compound  case  theory  remark  thermochemical threshold E_th(0 K) [eV]
gas-phase dissociative ionization e⁻ + SiPhF3 → SiPhF2 + F⁺ + 2 e⁻  -  ωB97M-V//ωB97X-D3(BJ)  not checked against measurements  24.45
SiCl2(NH3) + Cl⁺ + 2e⁻ channel in the electron ionization of gas-phase SiCl3(NH3)  -  r2SCAN-D4//ωB97X-D3(BJ)  not checked against measurements  15.60
the gas-phase dissociative electron attachment e⁻ + SiF2(NCO) → SiF2⁻ + NCO  -  PBE0-D3(BJ)//ωB97X-D3(BJ)  not checked against measurements  2.68
gas-phase dissociative ionization e⁻ + InH2(NEtMe) → InH2⁺ + NEtMe + 2 e⁻  -  ωB97M-V//ωB97X-D3(BJ)  not checked against measurements  9.32
dissociative electron attachment to gas-phase RuBr2(CO) yielding Br⁻ and RuBr(CO)  -  ωB97M-V//ωB97X-D3(BJ)  not checked against measurements; a ground state's spin is unsure  -0.41
the gas-phase ion-pair formation e⁻ + ZnEt(NCO) → ZnEt⁺ + NCO⁻ + e⁻  -  CCSD(T)//ωB97X-D3(BJ)  not checked against measurements  8.10
gas-phase dissociative electron attachment e⁻ + SiH3(iPr) → SiH3⁻ + iPr  -  ωB97M-V//ωB97X-D3(BJ)  not checked against measurements  2.01
the gas-phase dissociative electron attachment e⁻ + Se(NMe2)(OH) → Se(NMe2) + OH⁻  -  B2GP-PLYP-D3(BJ)//ωB97X-D3(BJ)  not checked against measurements  0.78
gas-phase dissociative electron attachment e⁻ + SiH3Et → SiH3⁻ + C2H5  -  B2GP-PLYP-D3(BJ)//ωB97X-D3(BJ)  not checked against measurements  2.27
electron-induced dipolar dissociation of gaseous FeBr2 into Br⁻ and FeBr⁺  -  PBE0-D3(BJ)//ωB97X-D3(BJ)  not checked against measurements  8.62
gas-phase dissociative ionization e⁻ + InBr3(NCMe) → InBr2(NCMe) + Br⁺ + 2 e⁻  NCMe: acetonitrile  ωB97M-V//ωB97X-D3(BJ)  not checked against measurements  15.08
electron-induced dipolar dissociation of gaseous CH2SiH3 into SiH3⁺ and CH2⁻  parent molecule: silylmethyl radical  r2SCAN-D4//ωB97X-D3(BJ)  not checked against measurements  11.77
gas-phase dissociative ionization e⁻ + AlH2(OSiMe3) → AlH2 + OSiMe3⁺ (rearranged) + 2 e⁻  -  PBE0-D3(BJ)//ωB97X-D3(BJ)  not checked against measurements  11.55
TiH2F + F⁺ + 2e⁻ channel in the electron ionization of gas-phase TiH2F2  -  B2GP-PLYP-D3(BJ)//ωB97X-D3(BJ)  not checked against measurements  23.46
gas-phase ion-pair formation e⁻ + HfEtCl2 → HfCl2⁻ + C2H5⁺ + e⁻  -  r2SCAN-D4//ωB97X-D3(BJ)  not checked against measurements  9.99
gas-phase dissociative ionization e⁻ + WCl5(NEtMe) → WCl5 + NEtMe⁺ (rearranged) + 2 e⁻  -  PBE0-D3(BJ)//ωB97X-D3(BJ)  not checked against measurements  7.37